Computed values

According to r2SCAN ΔSCF on r2SCAN+rVV10 geometries, a Hf atom (in C12H27HfO3; bonded to 3 O, and to 2 O of the surface) of the adsorbed product of the step O-H* + Hf(OtBu)4 → O-Hf(OtBu)3* + tBuOH on monoclinic HfO2(-111) hydroxylated to 2.3 bridged and 2.3 terminal OH groups/nm² (adsorbed at a surface density of 0.76 × 10¹⁴ per cm²) (remark: its lab check passed, but had no case like this; its calibration, in a metal, may not carry over; the product may have lower forms; less sure for a transition metal in a compound) has a Hf 4f7/2 binding energy (referenced to the vacuum level of the adsorbate-free surface, calibrated to one measured line) of 21.36 eV.